Calculated properties

| crystal | functional | result |
|---|---|---|
| reaction Ti(N(CH3)2)2(C2H5)Cl* + H* → Ti(N(CH3)2)2Cl* + C2H6* on Al-terminated Al3Ti(110) | rev-vdW-DF2 | breaking Ti-C bond distance at the TS 2.30 angstrom; forming C-H bond distance at the TS 1.55 angstrom; magnitude of the imaginary vibrational wavenumber at the saddle point, slab kept rigid 968 cm^-1; net Bader charge of the adsorbate at the transition state -1.52 e; zero-point energy contribution to the forward activation barrier -0.03 eV |
| the reaction Ti(CH3CH(CH2)CH3)(N(CH3)2)2Cl* + H* → Ti(N(CH3)2)2Cl* + CH3CH(CH3)CH3* on Al-terminated γ-TiAl(110) | rev-vdW-DF2 | breaking Ti-C bond distance at the TS 2.29 angstrom; forming C-H bond distance at the TS 1.59 angstrom; magnitude of the imaginary vibrational wavenumber at the saddle point, slab kept rigid 916 cm^-1; net Bader charge of the adsorbate at the transition state -1.60 e; zero-point energy contribution to the forward activation barrier -0.03 eV |
| bond scission of adsorbed Ti(CH3)Cl2 that gives TiCl2* and CH3* on Si-terminated C54-type TiSi2(111) | rev-vdW-DF2 | breaking Ti-C bond distance at the TS 3.11 angstrom; magnitude of the imaginary vibrational wavenumber at the saddle point, slab kept rigid 59 cm^-1; net Bader charge of the adsorbate at the transition state -0.37 e; zero-point energy contribution to the forward activation barrier 0.00 eV |